{"formula": "Si5C3", "sg": "P3m1", "case": "(11-20) face, thickness t = 7.9 Å", "xc": "r²SCAN", "average distance from each atom to its closest neighbor [angstrom]": 1.840, "geometric slab thickness excluding atomic radii [angstrom]": 7.783, "separation of the closest pair of atoms [angstrom]": 1.737}
{"formula": "Fe6Al2B", "sg": "P-62m", "xc": "MACE-MPA-0 (machine-learned potential)", "compression modulus [GPa]": 157}
{"formula": "LaRuFeSi2", "sg": "I-4m2", "case": "(100) face, thickness t = 8.2 Å", "xc": "MGGAC", "workfunction [eV]": 4.00}
{"formula": "KHS", "sg": "Pmc2_1", "xc": "PBEsol", "remark": "doubtful", "b lattice parameter [angstrom]": 4.669, "lattice constant c [angstrom]": 9.330}
{"formula": "Co2Cu5", "sg": "C2/m", "case": "(001) face, thickness t = 7.6 Å", "xc": "HSE06", "magnetization M [Bohr magnetons per atom]": 0.57}
{"formula": "L21 TiPd2Al", "case": "molybdenum atom occupying a titanium lattice site (Mo_Ti), 1 in every 8 substituted", "xc": "r2SCAN+D3(BJ)-ATM+SOC", "N(E) within ~0.4 eV of EF [states/eV per atom]": 0.710}
{"formula": "HfVS2Te2", "sg": "P2/m", "xc": "r2SCAN+D3(BJ)", "a-axis lattice constant [angstrom]": 6.276, "b lattice parameter [angstrom]": 3.569, "lattice constant c [angstrom]": 6.480}
{"formula": "Y5Ge3C", "sg": "P6_3/mcm", "case": "arsenic atom occupying a germanium lattice site (As_Ge), 1 in every 12 substituted", "xc": "r2SCAN+SOC", "N(E) within ~0.4 eV of EF [states/eV per atom]": 0.452}